Computed values

Y2RuCo (P4/mmm), Ni substituting for Co, 1 in 8 by PBEsol => mean density of states in a window of roughly ±0.4 eV centred on EF 0.760 states/eV per atom, M_tot per cell 0.014 μ_B
AlB2-type hafnium diboride (P6/mmm, #191), Te incorporated on the B sublattice (TeB), 1 out of 16 by LDA => mean density of states in a window of roughly ±0.4 eV centred on EF 0.265 states/eV per atom
Mg₁₄AgIn (P4/mmm, #123), neutral Mg-site vacancy (VMg) (site 2 of 5), 32-atom supercell by rVV10 => mean density of states in a window of roughly ±0.4 eV centred on EF 0.444 states/eV per atom
SnSi₆CGe₆ (Cm, #8), Bi incorporated on the Ge sublattice (BiGe) (site 6 of 6), 1 out of 18 by PBEsol => mean density of states in a window of roughly ±0.4 eV centred on EF 0.112 states/eV per atom
Sc4ZrO (P-1), neutral Sc vacancy (14-fold site), 36-atom cell by HSE12 => mean density of states in a window of roughly ±0.4 eV centred on EF 0.634 states/eV per atom
Ta4GaC3 (P63/mmc), Si substituting for Ga, 16.7% Si by BEEF-vdW => mean density of states in a window of roughly ±0.4 eV centred on EF 0.324 states/eV per atom
Ti₃Mo₃Ru₇ (R3m, #160) by r2SCAN+SOC => mean density of states in a window of roughly ±0.4 eV centred on EF 1.174 states/eV per atom
HfCr₆P₄ (P-6m2, #187), Sb incorporated on the P sublattice (SbP) (6-fold site), 1 out of 12 by r2SCAN+rVV10 => mean density of states in a window of roughly ±0.4 eV centred on EF 0.628 states/eV per atom, DOS spin polarization near EF 0.80 %, M_tot per cell 32.58 μ_B, highest spin magnetic moment among all atomic sites 2.337 μ_B